First-principles data

[N12] rhombohedral PtAl4Si [R-3m], (10-10) surface plane, 3.7 Å thick film: near-Fermi-level density of states (DOS, window half-width ≈ 0.2 eV) = 0.405 states/eV per atom